First-principles data

| Crystal | Symmetry | System | Method | Result |
|---|---|---|---|---|
| Ir1 Ni1 Pt1 Ru1 Si4 | #46 | - | N12 | formation energy -0.74 eV per atom |
| Ca5 Mg4 Sr1 | #123 | Hf dopant on a Ca site (HfCa) (site 2 of 3), 1/20 substitution | GGA-PBEsol | substitution energy 1.79 eV |
| Nb3Mo3SnGe | R3 | - | r2SCAN meta-GGA | density of states within about 0.4 eV of the Fermi level 0.433 states/eV per atom |
| In2 S1 Se1 | #10 | I dopant on a S site (IS), 1/8 substitution | r2SCAN+D3(BJ) | mean distance from the doped site to its 3 nearest neighbours 3.060 Å; change in volume per atom -0.537 % |